DFT results

1. TaGe in P2_13, As substitutional on Ge, 1 in every 16 substituted: r²SCAN lattice constant a 5.107 Å, mean distance from the doped site to its 13 nearest neighbours 2.934 Å, change in volume per atom -0.075 %
2. VMoS3Se in P3m1: r²SCAN+D3(BJ) lattice constant a 3.203 Å, lattice constant c 24.70 Å
3. rock-salt NbC in Fm-3m: PBEsol lattice constant a 4.448 Å, density 7.917 g/cm³, mean distance to the nearest neighbour 2.224 Å, mean distance from Nb to its 6 nearest neighbours 2.224 Å; vs measured: a = 4.461 Å (γ, fcc (rock-salt)), density 7.85 g/cm³ (face-centred cubic)
4. Al2ZnHf in P4/mmm: r²SCAN lattice constant a 4.045 Å, lattice constant c 3.995 Å
5. TaOCl2Br in C2/m: r²SCAN+D3(BJ) lattice constant a 13.10 Å, lattice constant b 3.802 Å, lattice constant c 11.34 Å
6. ordered PbSe0.625Te0.375 in C2/m: r²SCAN lattice constant a 7.731 Å, lattice constant b 4.462 Å, lattice constant c 29.24 Å
7. InSn3Te4 in P4/mmm, Ga substituting for Sn (site 1 of 2), 1 in 12: r²SCAN lattice constant a 4.450 Å, lattice constant c 12.68 Å, mean distance from the doped site to its 6 nearest neighbours 3.129 Å, change in volume per atom -1.429 %
8. Bi3Sr5 in P6_3/mcm, Ba substitutional on Sr (3-fold site), 1 in every 20 substituted: r²SCAN lattice constant a 9.756 Å, lattice constant c 7.592 Å, mean distance from the doped site to its 3 nearest neighbours 3.452 Å, change in volume per atom 0.892 %
9. ZnY3N in Pnma: PBEsol lattice constant a 6.689 Å, lattice constant b 9.352 Å, lattice constant c 6.593 Å
10. MgTe in P4_2/mnm: HSE06 lattice constant a 7.806 Å, lattice constant c 4.629 Å, density 3.577 g/cm³, mean distance to the nearest neighbour 2.782 Å, shortest distance between two atoms 2.782 Å; vs measured: MgTe (wurtzite, P63mc): density 3.85 g/cm³
11. MgZn2O3 in Amm2, Mn substituting for Zn (site 3 of 4), 1 in 8: r²SCAN+rVV10 lattice constant a 4.319 Å, lattice constant b 3.467 Å, lattice constant c 17.98 Å, mean distance from the doped site to its 5 nearest neighbours 2.098 Å, change in volume per atom 1.036 %
12. NiPtIrHf in Pmmm: r²SCAN lattice constant a 3.814 Å, lattice constant b 3.881 Å, lattice constant c 4.001 Å
13. MAX-phase GaMo2C, Ru substitutional on Mo, 1 in every 16 substituted: r²SCAN lattice constant a 3.056 Å, lattice constant c 13.06 Å, mean distance from the doped site to its 3 nearest neighbours 2.114 Å, change in volume per atom -0.515 %
14. ordered Ga1.5Al1.5NP2 in Pm: r²SCAN lattice constant a 6.260 Å, lattice constant b 3.617 Å, lattice constant c 8.843 Å
15. Sn2Er2O7 pyrochlore: PBEsol lattice constant a 10.35 Å; vs measured: a = 10.35 Å (pyrochlore)
16. Sn4Si4C5Ge3 in P1, Al substitutional on Si (site 2 of 4), 1 in every 8 substituted: r²SCAN lattice constant a 3.557 Å, lattice constant b 6.462 Å, lattice constant c 12.20 Å, mean distance from the doped site to its 2 nearest neighbours 2.001 Å, change in volume per atom 0.188 %